Simulation summary

Compound, Space group, System, Functional, Remark, "Distance from the Na atom to its nearest neighbour, B (charge -1) [Å]"
Al7BN8, Cm, "interstitial Na atom, ordered alloy", HSE06 hybrid DFT, this charge state isn't settled, 2.04